First-principles data

We ran scalar-relativistic PBE0 on a two-atom system of uncharged Co and Hg in free space (lowest-lying state found, measured from the free-atom dissociation limit) (remark: not checked against measurements) and found that its interaction energy (0.8 Å apart) is 453.2 eV, its interaction energy (0.9 Å apart) is 276.5 eV, its interaction energy (1 Å apart) is 175.0 eV, its interaction energy (1.1 Å apart) is 113.1 eV, its interaction energy (1.2 Å apart) is 74.19 eV and its interaction energy (1.3 Å apart) is 49.06 eV.